Within DFT (r2SCAN), an O atom (bonded to 1 In and 2 Ga; 3.21 Å from the defect) at interstitial H (charge -1; as a hydroxyl; nearest metals Ga at 2.3 Å, In at 2.4 Å, Ga at 2.6 Å, Zn at 2.6 Å and In at 2.6 Å) in non-crystalline In–Ga–Zn oxide with [In]:[Ga]:[Zn] = 1:2:1 (remark: such values missed their lab check; a learned potential made the glass; metals trap two of the electrons, and in HSE06 such forms are almost never as stable as charge +1; includes a lasting rearrangement of the glass) is found to have a quadrupole coupling C_Q of ¹⁷O of 5.69 MHz and a field-gradient asymmetry η of 0.18. the gas-phase reaction between MoO2I2 and SiH4 yielding the addition product Mo(SiH3O)(OH)I2 was studied in CCSD(T)//ωB97X-D3(BJ) (remark: not checked against measurements; its basis overbinds saddles with such heavy atoms, so the barrier is probably too low), where its activation enthalpy at 298 K (from separated reactants, singlet path) equals 167.2 kJ/mol. The bound H–vacancy pair, with the vacancy on the Ti site, in TiRu [Pm-3m] (H adjacent to 2 Ru and 2 Ti, including the cost of creating the Ti vacancy, relative to gas-phase H2 and pure titanium) was studied in DFT (r2SCAN) (remark: not checked against measurements), where its solution energy (without zero-point energy) equals 3.44 eV. Hf(NEtMe)4 adsorbed on Si(110), with one H on each top Si atom (associative (non-dissociative) adsorption at 0.60 nm⁻²) was studied in ωB97M-V//r2SCAN+rVV10 (remark: not checked against measurements), where its adsorption energy (negative if bound) equals -0.81 eV. Within r2SCAN + transition-state theory, H_i in a-In-Ga-Zn-O (In:Ga:Zn = 3:1:1) (mean of the samples) (remark: a learned potential made the glass; the activation energy is too high, to judge by measurements) is found to have a log10 of the defect's diffusivity in cm²/s (at 100 °C, Fermi level at the conduction band minimum, with trapping at charge -1) of -18.7, a log10 of the defect's diffusivity in cm²/s (at 200 °C, Fermi level at the conduction band minimum, with trapping at charge -1) of -15.0, a log10 of the defect's diffusivity in cm²/s (at 300 °C, Fermi level at the conduction band minimum, with trapping at charge -1) of -12.6 and a log10 of the defect's diffusivity in cm²/s (at 400 °C, Fermi level at the conduction band minimum, with trapping at charge -1) of -11.0. AlB2-type tantalum diboride [P6/mmm] ((10-11) single crystal, transport along [-12-10], fully diffuse surface scattering (p = 0)) was studied in r2SCAN + a Boltzmann size-effect model (remark: not checked against measurements; its bulk resistivity comes from a calculation that missed its lab check), where its thin-film resistivity at 295 K (5 nm thick) equals 17.6 μΩ cm, its thin-film resistivity at 295 K (10 nm thick) equals 14.6 μΩ cm and its thin-film resistivity at 295 K (20 nm thick) equals 13.1 μΩ cm. Fe(CO)3⁺ formation from gas-phase FeBr(CO)3 (e⁻ + FeBr(CO)3 → Fe(CO)3⁺ + Br + 2e⁻) was studied in r2SCAN-D4//ωB97X-D3(BJ) (remark: not checked against measurements; a ground state's spin is unsure), where its thermochemical threshold energy at 0 K equals 10.83 eV. Within DFT (r2SCAN), As on Ge's site next to As on Ge's site in diamond-cubic Ge [Fd-3m] (at the measured lattice, charge 0) is found to have a Bader charge of Ge (mean over 3 atoms 2.7 Å from the defect's centre) of 0.10 e, a Bader charge of Ge (mean over 3 atoms 3.7 Å from the defect's centre) of 0.10 e, a Bader charge of Ge (mean over 3 atoms 4.4 Å from the defect's centre) of 0.03 e, a Bader charge of Ge (mean over 2 atoms 4.5 Å from the defect's centre) of 0.00 e and a Bader charge of Ge (mean over 3 atoms 5.0 Å from the defect's centre) of 0.01 e.